DFT results

[GGA-PBEsol] MgVO3 (Cmcm), Mn substituting for V, 1 in 8: substitution energy E_sub = 3.14 eV